Calculated properties

Task: estimate the r2SCAN+rVV10 result for PbC2O4 (#15).
Answer: volume 12.9 Å³ per atom

Task: estimate the DFT (PBEsol) result for Zn3Pb4S3Se4 (R3m).
Answer: volume 23.2 Å³ per atom

Q: What does DFT (PBEsol) give for IrNi3SiGe (#187)?
A: The volume is 12.1 Å³ per atom.

Task: estimate the DFT (PBEsol) result for Sn2Zn3Se2Te3 (#44).
Answer: volume 24.1 Å³ per atom